formula & space group & case & method & electron affinity [eV] & measured \\
\hline
BaSe₄SnSr (010) surface & Ama2 & half a plane of Ba termination above Se, from the bulk band edges & HSE06 hybrid DFT & 2.0 & - \\
monoclinic O₆WY₂ (013) surface & - & half a plane of O termination above O, from the bulk band edges & r2SCAN meta-GGA & 3.3 & - \\
perovskite CaO₃Pb (100) surface & - & 2 O termination above CaO, from the bulk band edges & HSE06 hybrid DFT & 5.5 & - \\
Ba5Mn3O12F & P63/m & (10-11) surface, ending in half a plane of O over Ba, half a plane of O and O, from the bulk band edges & r2SCAN+U & 2.4 & - \\
hexagonal diamond Si & P63/mmc & (10-10) surface, ending in Si over Si, from the bulk band edges & r2SCAN meta-GGA & 4.1 & Si (Fd-3m): electron affinity 4.05 eV (bulk) \\
YAgTe2 & P3m1 & (10-12) surface, ending in Te over Y, from the bulk band edges & HSE06 hybrid DFT & 3.6 & - \\
Ag₂BeS₄Si (112) surface & I4̄ & half a plane of S termination above 2 S and Ag₂BeSi, from the bulk band edges & r2SCAN meta-GGA & 3.9 & - \\
La₄O₁₂Zr₃ (031) surface & P1̄ & La4O12Zr3 termination above La4O12Zr3, from the bulk band edges & r2SCAN meta-GGA & 0.9 & - \\
Al₂S₂Se₂Zn (100) surface & C2 & Se (out of SeS) termination above S (out of SeS) and ZnAl₂, from the bulk band edges & r2SCAN meta-GGA & 4.2 & - \\
Ni2Ge3O8 & C2/m & (001) surface, ending in half a plane of Ge over O, from the bulk band edges & r2SCAN+U & 3.7 & - \\
Ag2MgSnSe4 & I-42m & (103) surface, ending in Se over Sn, from the bulk band edges & HSE06 hybrid DFT & 4.9 & - \\
AgScCr2O8·2H2O & P-1 & (010) surface, ending in H over half a plane of O2H2 and O, from the bulk band edges & r2SCAN meta-GGA & 4.6 & - \\
ordered Ga₀.₂₅Al₀.₇₅N (010) surface & Pmn2₁ & GaAlN₂ termination above Al₂N₂, from the bulk band edges & HSE06 hybrid DFT & 1.7 & - \\
AlCu₂GaS₂Se₂ (110) surface & C2 & Cu termination above S, Cu, Se and Ga, from the bulk band edges & r2SCAN meta-GGA & 4.0 & - \\
Ba₄O₁₂TiZr₃ (001) surface & P4/mmm & BaO termination above TiO₂, from the bulk band edges & r2SCAN meta-GGA & 1.2 & - \\
CaH₂Mn₂NaO₁₂P₃ (010) surface & C2/c & half a plane of H₄O₄ termination above Na, from the bulk band edges & HSE06 hybrid DFT & 1.3 & - \\
BKLi₂O₃ (010) surface & Pnma & Li termination above O, from the bulk band edges & HSE06 hybrid DFT & -0.1 & - \\
pyrite-type GeN₂ (110) surface & Pa3̄ & N termination above Ge₂N₂, from the bulk band edges & r2SCAN meta-GGA & 3.0 & - \\
S₃Sc₂ (0001) surface & R3̄ & half a plane of Sc termination above 3 S, from the bulk band edges & r2SCAN meta-GGA & 2.7 & - \\
Ba₂F₂Mn₂OSe₂ (101) surface & I4/mmm & half a plane of Se termination above Mn, from the bulk band edges & r2SCAN meta-GGA & 3.3 & - \\
AsBi₃S₆ (110) surface & Cmc2₁ & S termination above Bi, from the bulk band edges & r2SCAN+rVV10 & 4.1 & - \\
BiLaNi (100) surface & F4̄3m & LaBi termination above Ni, from the bulk band edges & HSE06 hybrid DFT & 2.8 & - \\
La2O2Se & P-3m1 & (10-10) surface, ending in half a plane of Se over LaO, from the bulk band edges & r2SCAN meta-GGA & 2.8 & - \\
LaAuOSe & Cmme & (111) surface, ending in half a plane of Au over Se, from the bulk band edges & HSE06 hybrid DFT & 3.8 & - \\
β-Ge₃N₄ (0001) surface & P6₃/m & Ge₃N₄ termination above Ge₃N₄, from the bulk band edges & HSE06 hybrid DFT & 3.1 & - \\
BiTeSe & C2/m & (001) surface, ending in BiTe over Se, from the bulk band edges & r2SCAN+rVV10 & 4.3 & - \\
AgLa₃S₇Sn (112̄0) surface & P6₃ & half a plane of Ag₂Sn₂S₂ termination above 2 S, from the bulk band edges & HSE06 hybrid DFT & 3.1 & - \\
keatite (O₂Si) & P4₃2₁2 & (100) surface plane, O termination above Si and O, from the bulk band edges & HSE06 hybrid DFT & 2.1 & O2Si (phase not stated): electron affinity 0.9 eV \\
SrCa3F8 & Pm-3m & (111) surface, ending in 4 F over SrCa3, from the bulk band edges & r2SCAN meta-GGA & 0.7 & - \\
GeO₅Sn₃ (001) surface & P2₁ & half a plane of Sn termination above Sn, from the bulk band edges & HSE06 hybrid DFT & 2.6 & - \\
C₁₂H₃₆AgBiI₁₂N₄ (1̄11) surface & P1̄ & H (out of C₂NH) termination above half a plane of C₂H₆I₂, H, H, HI, C₂N (out of C₂NH) and C, from the bulk band edges & HSE06 hybrid DFT & 2.7 & - \\
Ca2Ta2O7 & C2/m & (010) surface, ending in Ca over 2 O, from the bulk band edges & r2SCAN meta-GGA & 1.1 & - \\